Computed values

Q: What does DFT (r2SCAN) give for the (110) surface plane of FeCoPtNi (P4mm, No. 99) (t_film = 3.7 Å)?
A: The vacuum work function is 4.9 eV.

Q: What does revPBE give for the (11-20) surface plane of Au₂CdHfSn₂ (R3m, No. 160) (t_film = 4.6 Å)?
A: The vacuum work function is 4.0 eV.

Task: estimate the DFT-PBEsol result for the (100) surface of Al2Cu (C2/m) (4.0 Å film).
Answer: vacuum work function 4.4 eV

Task: estimate the DFT-PBEsol result for a (110) film of AuIn (about 8 Å thick, with Ag for the outermost Au).
Answer: vacuum work function 4.3 eV